Simulation summary

With TASK, we obtain for interstitial hydrogen near the interface between amorphous Al₂O₃ and the underlying amorphous InGa₃Zn₂O₈ (z = 0.9 Å into a-InGa₃Zn₂O₈ (z = 0 at interface 1), nearest bonded atoms 1 O at q = +1, 1 Ga and 1 Zn at q = -1) (remark: one site in one model; the glass itself may hold the carrier; its depth differs with its charge; the same calculation in HSE06 missed its lab check) a transition level above valence band of amorphous InGa3Zn2O8 (+1/-1) of 2.64 eV.